DFT results

* 4H-SiC, starting from the P63mc structure: LDA energy difference ΔE with respect to the R3m phase -0.43 meV/atom